Q: What does ωB97X-D3(BJ) give for the product complex of the gas-phase ligand exchange Ru(CH3)Cp(CO)2 + AlCl3 → RuCpCl(CO)2 + Al(CH3)Cl2 (singlet)?
A: The S$_{rel}$ (298 K, 1 bar, separated reactants as zero) is -164.7 J/(mol K) and the Hirshfeld group charge Q of the atoms originating from the first reactant is 0.31 e.

Task: estimate the ωB97X-D3(BJ) result for the reactant complex of the gas-phase protolysis MoCl3F + HF → MoCl2F2 + HCl (triplet).
Answer: S$_{rel}$ (298 K, 1 bar, separated reactants as zero) -117.3 J/(mol K), Hirshfeld group charge Q of the atoms originating from the first reactant -0.12 e and spin density summed over the first reactant's atoms 1.99

Task: estimate the ωB97X-D3(BJ) result for the reactant-side complex (gas-phase protolysis, PtCl2(CO)2 + H2O2 → Pt(OOH)Cl(CO)2 + HCl) (multiplicity = 1).
Answer: S$_{rel}$ (298 K, 1 bar, separated reactants as zero) -131.0 J/(mol K) and Hirshfeld group charge Q of the atoms originating from the first reactant 0.05 e

Task: estimate the ωB97X-D3(BJ) (ωB97X-V for some structures) result for the post-reaction complex of the gas-phase protolysis WH$_{2}$Cl$_{4}$ + H$_{2}$ → WH$_{3}$Cl$_{3}$ + HCl (singlet).
Answer: S$_{rel}$ (298 K, 1 bar, separated reactants as zero) -70.4 J/(mol K)